Computed values

hexagonal Bi2OsZr3Sc3 (P-62m)
functional: DFT-r2SCAN
formation energy: -0.51 eV per atom

Na5AgTe3 (P3m1)
functional: r²SCAN+rVV10
density: 3.76 g/cm³
cohesive energy: 2.73 eV/atom

rhombohedral MoLa6O12 (R-3), temperature: 300
functional: Boltzmann equation in PET-MAD, on a structure that the potential relaxed and DFT didn't
mean lattice thermal conductivity at 300 K by the Boltzmann equation in a learned potential: 2.24 W/(m K)
lattice thermal conductivity in its best direction at 300 K by the Boltzmann equation in a learned potential: 2.56 W/(m K)
lattice thermal conductivity in its worst direction at 300 K by the Boltzmann equation in a learned potential: 2.08 W/(m K)
ratio of the best direction's lattice thermal conductivity to the worst's at 300 K by the Boltzmann equation in a learned potential: 1.23
mean lattice thermal conductivity with one isotope of each element at 300 K by the Boltzmann equation in a learned potential: 2.24 W/(m K)
mean width of the phonons, as a share of their frequency, at 300 K by the Boltzmann equation in a learned potential: 4.6 %

rhombohedral Ti5ON4 (R-3m)
functional: isotropic Eliashberg theory in r²SCAN
superconducting temperature by isotropic Eliashberg theory: 24.7 K

tetragonal ScYSb2 (P4/mmm)
functional: phonons alone in r²SCAN, at 300 K
mean free path of electrons at 300 K in r2SCAN: 28.5 nm

tetragonal Bi2OsZr6 (I4/mmm)
functional: DFT-r2SCAN
net magnetic moment: 0.00 μB per atom

hexagonal KGeP (P63mc)
functional: DFT-r2SCAN
volume: 25.3 Å³ per atom

tetragonal AgTcLu2 (P4/mmm)
functional: DFT-r2SCAN
phonon-limited resistivity at 300 K along the best direction: 9.69 μΩ cm
ratio of the highest to the lowest resistivity by direction: 2.99
phonon-limited resistivity at 77 K by Ziman's formula in r2SCAN: 3.29 μΩ cm
rise of the phonon-limited resistivity with temperature at 300 K in r2SCAN: 0.35 % per K
Drude lifetime of the electrons at 300 K in r2SCAN: 14.4 fs
plasma energy in r2SCAN: 4.42 eV

orthorhombic LiMoO6As (Pna21)
functional: DFT-r2SCAN
net magnetic moment: 0.00 μB per atom

hexagonal In3Y5 (P63/mcm), wavelength: 633, thickness: 10
functional: DFT-r2SCAN
least plasma energy over polarisations: 1.60 eV
reflectance at 633 nm: 58 %
plasmonic quality −ε1/ε2 at 633 nm: 0.26
lightness L*: 77
redness a*: 4
yellowness b*: 12

rhombohedral Tm2GeI2 (R-3m)
functional: vdW-DF-cx
depth of the polar well: 0.0 meV per atom
barrier to reversing the polarisation: 0.0 meV per atom

trigonal PdTeSe (P-3m1)
functional: DFT-PBEsol
logarithmic mean energy of the phonons that couple: 11.2 meV
London penetration depth without defects: 44 nm
coherence length without defects: 830 nm
product of λ and the phonons' mean square energy: 94 meV²

BaZn2ThO5 (P4/mmm)
functional: DFT-r2SCAN
volume: 13.7 Å³ per atom

orthorhombic TiBeCa3N4 (Pnna), gap: HSE06, wavelength: 589, thickness: 500
functional: PBEsol with independent particles and HSE06's gap
spread of the onset of absorption between polarisations: 0.11 eV
absorption coefficient at 589 nm: 0.00 per μm
electronic permittivity by independent particles: 5.68
Abbe number: 17.0

monoclinic Ag2CO3
functional: DFT-HSE06
theoretical band gap: 1.90 eV
experiment: band gap = 2.5 eV (monoclinic)

monoclinic AgSb2Se3Cl (P21/m)
functional: an optimally tuned hybrid with spin-orbit coupling
theoretical band gap: 1.15 eV